Computed values

* the gas-phase dissociative ionization e⁻ + GeH2Ph → GeHPh⁺ + H + 2 e⁻: ωB97M-V//ωB97X-D3(BJ) (remark: not checked against measurements) thermochemical threshold energy at 0 K 10.25 eV
* reaction MoHF3(g) + e⁻ → MoHF2⁺(g) + F⁻(g) + e⁻: r²SCAN-D4//ωB97X-D3(BJ) (remark: not checked against measurements) thermochemical threshold energy at 0 K 10.96 eV
* reaction GaH(NH2)(g) + e⁻ → Ga(NH2)⁺(g) + H(g) + 2e⁻: ωB97M-V//ωB97X-D3(BJ) (remark: not checked against measurements) thermochemical threshold energy at 0 K 9.74 eV
* gas-phase dissociative ionization e⁻ + TaO(OMe)3 → Ta(OMe)3 + O⁺ + 2 e⁻: B2GP-PLYP-D3(BJ)//ωB97X-D3(BJ) (remark: not checked against measurements) thermochemical threshold energy at 0 K 21.63 eV
* the gas-phase dissociative ionization e⁻ + SiMe2(vinyl) → SiMe(vinyl)⁺ + CH3 + 2 e⁻: PBE0-D3(BJ)//ωB97X-D3(BJ) (remark: not checked against measurements) thermochemical threshold energy at 0 K 10.30 eV
* Pb⁺ + Br + 2e⁻ channel of gas-phase PbBr electron ionization: ωB97M-V//ωB97X-D3(BJ) (remark: not checked against measurements) thermochemical threshold energy at 0 K 9.68 eV
* dissociative electron attachment to gas-phase AlH2I yielding I⁻ and AlH2: CCSD(T)//ωB97X-D3(BJ) (remark: not checked against measurements) thermochemical threshold energy at 0 K 0.65 eV
* reaction W(CF3)Cl5(g) + e⁻ → W(CF3)Cl4⁺(g) + Cl(g) + 2e⁻: B2GP-PLYP-D3(BJ)//ωB97X-D3(BJ) (remark: not checked against measurements) thermochemical threshold energy at 0 K 10.65 eV
* dissociative electron ionisation of an isolated CHCl molecule giving neutral CH, Cl⁺ and 2 outgoing electrons: ωB97M-V//ωB97X-D3(BJ) (remark: a ground state's spin is unsure) thermochemical threshold energy at 0 K 17.09 eV
* the gas-phase dissociative electron attachment e⁻ + BH(NMe2) → B(NMe2) + H⁻: CCSD(T)//ωB97X-D3(BJ) (remark: not checked against measurements) thermochemical threshold energy at 0 K 2.19 eV
* gas-phase dissociative electron attachment e⁻ + MoCl(OEt) → MoCl⁻ + OEt: CCSD(T)//ωB97X-D3(BJ) (remark: not checked against measurements; a ground state's spin is unsure; a structure keeps a stray imaginary mode) thermochemical threshold energy at 0 K 2.46 eV
* gas-phase dissociative ionization e⁻ + HfMe(NMe2) → HfMe⁺ + NMe2 + 2 e⁻: PBE0-D3(BJ)//ωB97X-D3(BJ) (remark: not checked against measurements; the spin-orbit correction may lower a closed shell slightly too much) thermochemical threshold energy at 0 K 10.23 eV
* gas-phase ion-pair formation e⁻ + Si(OMe)(OEt) → Si(OMe)⁺ + OEt⁻ + e⁻: CCSD(T)//ωB97X-D3(BJ) (remark: not checked against measurements) thermochemical threshold energy at 0 K 9.37 eV
* gas-phase dissociative electron attachment e⁻ + Cu(vtms) → Cu⁻ + SiMe3(vinyl), vtms: vinyltrimethylsilane: ωB97M-V//ωB97X-D3(BJ) (remark: not checked against measurements) thermochemical threshold energy at 0 K -0.72 eV
* gas-phase dissociative ionization e⁻ + Zn(OH)(iPr-amd) → Zn(iPr-amd) + OH⁺ + 2 e⁻, iPr-amd: N,N'-diisopropylacetamidinato: ωB97M-V//ωB97X-D3(BJ) (remark: not checked against measurements) thermochemical threshold energy at 0 K 17.26 eV
* gas-phase ion-pair formation e⁻ + Mo(O)MeCl → MoMeCl⁺ + O⁻ + e⁻: ωB97M-V//ωB97X-D3(BJ) (remark: not checked against measurements; unsure, as CCSD(T) disagrees) thermochemical threshold energy at 0 K 13.05 eV
* gas-phase dissociative ionization e⁻ + RhCp(SMe2) → Rh(SMe2)⁺ + Cp + 2 e⁻: PBE0-D3(BJ)//ωB97X-D3(BJ) (remark: not checked against measurements; a ground state's spin is unsure) thermochemical threshold energy at 0 K 9.27 eV
* gas-phase dissociative electron attachment e⁻ + Hf(NMe2)2(OH) → Hf(NMe2)(OH) + NMe2⁻: ωB97M-V//ωB97X-D3(BJ) (remark: not checked against measurements) thermochemical threshold energy at 0 K 3.16 eV
* dissociative electron capture by gaseous H2Se to give SeH⁻ and atomic hydrogen: ωB97M-V//ωB97X-D3(BJ) (remark: not checked against measurements) thermochemical threshold energy at 0 K 1.18 eV
* gas-phase dissociative ionization e⁻ + B(NHMe)3 → B(NHMe)2⁺ + NHMe + 2 e⁻: ωB97M-V//ωB97X-D3(BJ) (remark: not checked against measurements) thermochemical threshold energy at 0 K 10.35 eV
* gas-phase dissociative ionization e⁻ + NEtMe → C2H5 + NMe⁺ (rearranged) + 2 e⁻, parent molecule: ethylmethylaminyl radical: r²SCAN-D4//ωB97X-D3(BJ) (remark: not checked against measurements) thermochemical threshold energy at 0 K 10.51 eV
* gas-phase dissociative electron attachment e⁻ + ZnCp2 → ZnCp⁻ + Cp: PBE0-D3(BJ)//ωB97X-D3(BJ) (remark: not checked against measurements) thermochemical threshold energy at 0 K 0.66 eV
* the gas-phase dissociative electron attachment e⁻ + MoF3Cl3 → MoF3Cl2⁻ + Cl: B2GP-PLYP-D3(BJ)//ωB97X-D3(BJ) (remark: not checked against measurements) thermochemical threshold energy at 0 K -1.74 eV
* gas-phase dissociative electron attachment e⁻ + Rh(EtCp)(C2H4) → Rh(EtCp)⁻ + C2H4: PBE0-D3(BJ)//ωB97X-D3(BJ) (remark: not checked against measurements) thermochemical threshold energy at 0 K 1.32 eV